Computed values

1. Cl_O in low-density a-InGaZnO$_4$ (5.24 g/cm³), at an O site originally bonded to Ga at 1.82 Å, In at 2.15 Å, In at 2.19 Å: HISS (remark: a learned potential made the glass; not checked against measurements; one site in one model) Fermi level, counted upwards from the conduction band minimum, at which the ion takes two electrons and parts into a neutral O vacancy and a distant ion (charge +1) 0.13 eV
2. one Cl atom replacing one O atom in amorphous In-Ga-Zn oxide (In:Ga:Zn atomic ratio 1:1:4), mean over sites: r²SCAN (remark: a learned potential made the glass; not checked against measurements; the sites that gave a value needn't be typical) Fermi level, counted upwards from the conduction band minimum, at which the ion takes two electrons and parts into a neutral O vacancy and a distant ion (charge +1) 0.49 eV